With hybrid DFT (HSE06), we obtain for Rb3ZnNi2F9 (space group #164) a maximum absolute local magnetic moment on Ni (atomic-sphere integration) of 1.76 Bohr magnetons. With hybrid DFT (HSE06), we obtain for Cs2NaCoF6 (space group C2/m) a maximum absolute local magnetic moment on Co (atomic-sphere integration) of 3.23 Bohr magnetons and a maximum absolute local magnetic moment on F (atomic-sphere integration) of 0.11 Bohr magnetons.